With r2SCAN+rVV10, we obtain for MgTi3S6 [P-3m1] a mean Bader basin volume (Mg) of 5.3 Å³, a mean Bader basin volume (Ti) of 9.3 Å³ and a mean Bader basin volume (S) of 25.2 Å³.